{"formula": "Ga-site vacancy close to the interface of SiO2 on the polar Al0.25Ga0.75N faces", "case": "Al0.25Ga0.75N side of interface 1 (metal face (0001), against SiO2), 3.2 Å deep, coordinated by 4 N", "xc": "HSE06", "remark": "one site in one model; this method missed its lab check; includes rebonding", "vertical level above valence band of Al0.25Ga0.75N (charge -1 to -2) [eV]": 2.82, "relaxation energy after the vertical transition (charge -1 to -2) [eV]": 0.79, "vertical level above valence band of Al0.25Ga0.75N (charge -2 to -1) [eV]": 1.46, "relaxation energy after the vertical transition (charge -2 to -1) [eV]": 0.57, "mass-weighted displacement ΔQ between the charge states (-1/-2) [amu^½ Å]": 5.2}